Calculated properties

- Si₃N₄, (0001)-cut slab, t ≈ 7 Å, outermost N atoms replaced with P: HSE06@PBE ionization potential 6.7 eV
- ScTe in P6₃/mmc, no. 194, neutral Te vacancy defect (site 2 of 2), 32-atom simulation cell, Te-rich chemical potentials: MACE-MPA-0 (machine-learned potential) formation energy 2.9 eV
- Si₃CGe₂ in I4̄m2, no. 119, neutral C vacancy defect, 30-site supercell, all Δμ = 0 relative to the elemental phases: PET-MAD-S 1.6 (machine-learned potential) formation energy 0.8 eV
- Hf₂Si in I4/mcm, no. 140, (101) surface plane, 10.0 Å thin film: revPBE density of states within about 0.2 eV of the Fermi level 0.608 states/eV per atom
- t-NbLaO₄, (001) surface plane, 5.7 Å thin film: PBE0@PBE ionization potential 8.3 eV
- Be6TeSe5 in Cm: DFT-PBEsol theoretical band gap 3.4 eV
- NiPdSi₂ in P2₁/m, no. 11, (001) surface plane, 11.9 Å thin film: DFT-PBE mean distance to the nearest neighbour 2.330 Å, distance between the film's outermost nuclei 10.65 Å, shortest distance between two atoms 2.288 Å
- NbTaHfC₃ in P3m1, no. 156, neutral H interstitial, supercell of 24 atoms: DFT-r2SCAN largest shift of a host atom 0.177 Å
- HfPtS2Te2 in Pm, Cl substituting for S (next to 1 Hf and 2 Pt), 1 in 8: optB88-vdW (remark: doubtful: it includes the strain energy of another functional's geometry) substitution energy -0.4 eV
- ReMoS₃Se in P3m1, no. 156, neutral Re vacancy defect, supercell of 24 atoms: optB88-vdW density of states within about 0.4 eV of the Fermi level 0.314 states/eV per atom
- AuAl₂ in I4/mcm, no. 140, neutral Al-on-Au antisite, supercell of 24 atoms: DFT-PBEsol mean outward shift of the defect site's first shell of neighbours 0.014 Å, largest shift of a host atom 0.165 Å
- MoWTa in Fmm2, no. 42, (100) surface plane, 7.9 Å thin film: DFT (LDA) work function 4.4 eV
- SnGeS₂Se₂, 2D sheet: DFT-PBE formation energy -0.3 eV per atom
- B20 RuSi, (001) surface plane, 9.4 Å thin film: MACE-MPA-0 (machine-learned potential) surface energy 2.0 J/m²
- C40 NbSi₂ in P6₂22, no. 180: DFT-PBEsol lattice constant a 4.769 Å, lattice constant c 6.566 Å, density 5.743 g/cm³, mean distance to the nearest neighbour 2.571 Å, shortest distance between two atoms 2.555 Å [observed: a = 4.797 Å (hexagonal), density 5.72 g/cm³ (C40, X-ray density)]
- W₂SeTe₃ in Pm, no. 6: optB88-vdW theoretical band gap 0.0 eV